rev-vdW-DF2//r2SCAN+rVV10 gives Br-covered Nb(110) at a coverage of 13.0 Br atoms/nm², starting from the clean surface (0.92 nm² cell) (remark: a rebuilt layer, which a real surface needn't reach; r2SCAN+rVV10 missed its lab check on level shifts) a WF of 4.77 eV and a work function change upon surface modification of 0.05 eV.

r²SCAN gives a freestanding [0001]-oriented nanowire, 1.09 nm in diameter, of Cu₂Al₃ (space group #164) (32 atoms per repeat, as Al19Cu13) (remark: this method missed its lab check on elements' work functions) a work function Φ of 4.50 eV.